DFT results

According to r2SCAN, interstitial O near the interface of amorphous HfO2 on amorphous SiO2 (1.8 Å into the amorphous HfO2 from interface 2, bonded to 4 Hf at charge +2, bonded to 2 Hf + 1 Si at charge -2) (remark: one site in one model; a metastable level in HSE06; includes a wider rearrangement of the stack; the defect moves or rebonds away from this site; not converged with the cell's size; its depth differs with its charge; the same calculation in HSE06 missed its lab check) has a (-1/-2) charge transition level above the VBM of amorphous HfO$_2$ of 0.49 eV.

At the TASK level, oxygen vacancy near the a-HfO$_2$/a-Al$_2$O$_3$ interface (at a depth of 1.7 Å in amorphous HfO$_2$ from interface 2, with 1 Al and 2 Hf nearest neighbors) (remark: one site in one model; the glass itself may hold the carrier; includes a wider rearrangement of the stack; the carrier is trapped on other atoms nearby; not converged with the cell's size; the same calculation in HSE06 missed its lab check) shows a (+1/0) charge transition level above the VBM of amorphous HfO$_2$ of 4.80 eV.